DFT results

r²SCAN+SOC gives an Au_Pd center in Pd12V in #204 (site fraction 1/24) a ΔE_sub of -0.2 eV.